DFT results

- CuAlO2 (P4mm): PBE formation energy from the elements -1.26 eV atom⁻¹
- GeBi2Sb2Te7 (#156): LDA formation energy from the elements -0.16 eV atom⁻¹
- Nb8Al2C3N3 (P-3m1): PBEsol formation energy from the elements -0.92 eV atom⁻¹
- CdTe (P63mc): PBE (remark: doubtful: it includes the strain energy of another functional's geometry) formation energy from the elements -0.44 eV atom⁻¹ [experimental value: CdTe (F-43m): formation enthalpy -92.5 kJ/mol (single crystal, 298 K)]